First-principles data

ωB97X-D3(BJ) gives gaseous SnH3F⁻ (doublet, anion of: fluorotrihydridotin) a maximum Hirshfeld atomic spin population for H of 0.18 and a Hirshfeld ρ<sub>s</sub>(F) of 0.13. ωB97X-D3(BJ) predicts that gaseous SnH3Cl⁻ (doublet, anion of: chlorotrihydridotin) has a maximum Hirshfeld atomic spin population for H of 0.15 and a Hirshfeld ρ<sub>s</sub>(Cl) of 0.19. ωB97X-D3(BJ) predicts that gaseous AlH2Cl⁺ (doublet, cation of: chlorodihydridoaluminium) has a maximum Hirshfeld atomic spin population for H of 0.69 and a Hirshfeld ρ<sub>s</sub>(Cl) of 0.09. ωB97X-D3(BJ) gives gaseous RuH2(CO)3⁻ (doublet, anion of: tricarbonyldihydridoruthenium) a maximum Hirshfeld atomic spin population for H of 0.04, a minimum Hirshfeld spin population on a single CO ligand of 0.10 and a max Hirshfeld ρ<sub>spin</sub> on one CO ligand of 0.23.